compound  space group  system  theory  remark  result  experiment
NaBaAs  P-62m  -  SevenNet-0 (machine-learned potential)  -  enthalpy of formation -0.88 eV atom⁻¹  -
Cs4BeAs2  R-3m  -  HSE12s  -  calculated energy gap 1.42 eV  -
orthorhombic NiPt$_3$Se$_4$  Fmmm  -  GGA-PBEsol  -  enthalpy of formation -0.22 eV atom⁻¹  -
orthorhombic CaMgTa$_4$O$_{10}$  Amm2  -  MACE-MPA-0 (machine-learned potential)  doubtful: it relaxed to a cell whose proportions differ from the given one's by over 8%  average volume per atom 15.1 Å³ per atom  -
monoclinic MgNi$_2$Cl$_6$  C2/m  -  r2SCAN+rVV10  -  calculated energy gap 2.40 eV  -
tetragonal Rh$_5$Ni$_3$  I-4m2  same cell size and shape as Co$_5$Ni$_3$  GGA-PBEsol  -  density of electronic states g(E) within roughly 0.2 eV on either side of the Fermi level 1.550 states/eV per atom  -
NaScO2  R-3m  on the lattice of NaYbO2  r²SCAN  -  conduction-band effective mass 1.43 m₀  -
TaNbN  Cm  +0.75% biaxial strain in the (001) plane  r²SCAN  -  calculated energy gap 0.00 eV  -
orthorhombic Ge$_2$N$_2$O  Cmc2$_1$  -2% axial strain in the [010] direction  PBE0@PBE  -  calculated minimum vertical band gap 5.204 eV  -
monoclinic Ta$_2$Nb$_2$CN$_3$  Cm  -2% axial strain in the [100] direction  SevenNet-l3i5 (machine-learned potential)  -  average volume per atom 10.9 Å³ per atom  -
tetragonal Mn$_2$Pd$_3$  I4/mmm  UUD spin structure  r²SCAN  -  density of electronic states g(E) within roughly 0.4 eV on either side of the Fermi level 0.373 states/eV per atom; spin polarisation near the Fermi level -3.89 %; maximum atom-resolved spin moment 4.171 Bohr magnetons; relative total energy (ferromagnetic start = 0) -33.46 meV per Mn atom  Mn2Pd3 (phase not stated): ordered moment 4.3 μB (for Mn, neutron diffraction)
CuAgP₂O₄  No. 1  on the lattice of CuAgAs2O4  evGW0@PBEsol  -  calculated minimum vertical band gap 4.616 eV  -